Calculated properties

DFT (r2SCAN) predicts that interstitial oxygen atom at an I₂-type stacking fault on (0001) in hexagonal Ti (P6₃/mmc, No. 194) (remark: not checked against measurements; the reference site may not be converged) has a segregation energy (on the lowest site in the fault, negative if bound) of -0.092 eV. hybrid DFT (HSE06) predicts that C on N's site next to a vacancy of N in β-Si3N4 (P63/m) (in its lowest form at each charge) (remark: not checked against measurements) has a lowest principal value of the elastic dipole (positive if it expands the crystal) (charge 0) of -0.2 eV, a middle principal value of the elastic dipole (positive if it expands the crystal) (charge 0) of 0.3 eV and a highest principal value of the elastic dipole (positive if it expands the crystal) (charge 0) of 2.7 eV. r2SCAN+rVV10 gives BF₃ on an a-Al₂O₃ surface with an OH density of 7.2 nm⁻² (molecular adsorption, coverage 0.90 nm⁻²) (remark: one small patch, and a learned potential made the glass; the surface is metastable, as it has a lower form; a bond of the surface opens) a shortest bond from adsorbate B to surface O of 1.53 Å, a shortest hydrogen bond (O-H···F, from the surface's H to the acceptor) of 2.03 Å and a largest change in B-F bond length on adsorption of 0.107 Å. r2SCAN+rVV10 gives wurtzite-type AlN with gadolinium substituted on 8.33% of the cation sites ((0001) monodomain film, in-plane biaxial strain -1%, a single quasi-random Al₄₄Gd₄N₄₈ configuration) (remark: this method missed its lab check) a piezoelectric constant d33,f of a clamped film (along its normal) of 3.97 pm/V. B2GP-PLYP-D3(BJ)//ωB97X-D3(BJ) gives the gas-phase dissociative electron attachment e⁻ + SiF2(OMe) → SiF(OMe) + F⁻ (remark: not checked against measurements) a thermochemical threshold energy at 0 K of 1.14 eV. DFT (r2SCAN) gives a Zn atom (neighbours O at 1.92, 1.97 and 2.00 Å; nearest metal Zn at 2.91 Å; 2.0 Å from the defect) at an O vacancy (charge +1; the missing O was bonded to 4 Zn; nearest metals Zn at 1.5 Å, Zn at 2.0 Å, Zn at 2.0 Å, Zn at 2.9 Å and Zn at 3.5 Å) in a-GaZnO (Ga:Zn = 1:5) (remark: a learned potential made the glass; this form is never the stable one in HSE06) a net s spin on the atom (in its PAW sphere) of 0.036 electrons, a net p spin on the atom (in its PAW sphere) of 0.043 electrons and a net d spin on the atom (in its PAW sphere) of 0.008 electrons. r2SCAN+rVV10 predicts that the reaction Si-C + HCl → Si-Cl + H-C of one molecule with one Si-C bond in hydrogenated amorphous silicon carbonitride (SiCN:H) with 39% H (modelled as Si36N22C28H54) (at one 1.85 Å bond picked as typical, with the attacked Si bonded to 1 H, 1 N and 2 C, and the leaving C to 1 H and 3 Si at angles of 106°, 110° and 116° to the bond, before the molecule comes) (remark: the glass is a bond-switching model) has a Bader charge of the attacked Si of 2.83 e and a Bader charge of the leaving C of -2.12 e. rev-vdW-DF2 gives Ta((CH₃)₃CN)(ads) on Al₃Ta(110) with outermost Al layer (remark: this method missed its lab check) a formation energy (against Ta(s), CH4(g), NH3(g) and H2(g)) of 3.01 eV. r2SCAN+rVV10//rev-vdW-DF2 predicts that the surface step N₂H₄* + F* → NH₂NH* + HF* on the (211) face of iridium (remark: not checked against measurements) has a reaction energy (each species adsorbed separately) of 0.41 eV. LAK on r2SCAN geometries predicts that an O atom (bonded to 1 In, 1 Ga and 1 Zn; 3.25 Å from the defect) at an O vacancy (charge 0; the missing O was bonded to 1 In, 1 Ga and 2 Zn; nearest metals Zn at 1.5 Å, Ga at 2.0 Å, Zn at 2.3 Å, In at 2.9 Å and Ga at 3.3 Å) in a-InGaZnO₄ (remark: such values missed their lab check; a learned potential made the glass) has a quadrupole coupling C_Q of ¹⁷O of 4.76 MHz. PBEsol with spin–orbit coupling + Landauer transport gives the bcc W(001) / 4 atomic planes of rock-salt TiN(001) / bcc W(001) junction (bottom → top, ε_max = 2.9%, close-packed rows ∥) (remark: the same calculation in r2SCAN missed its lab check on sharp joins of pure metals; an idealized interface) a specific resistance of 6.64 fΩ m², a mean electron reflection probability of 85.2 % and a Landauer conductance per area of 0.1284 ×10¹⁵ S/m². r2SCAN+rVV10 predicts that the etch step *AlF2 + *F → AlF3(g) (the Al is an adatom, and takes F from the terrace) on NiAl(110) with 1.1 F per nm² on its terrace (surface area of 0.92 nm² per cell) (remark: another form of the site takes a further ligand with no barrier) has a zero-point correction to the activation barrier of -0.01 eV and a zero-point correction to the reaction energy (to the separated products) of 0.00 eV.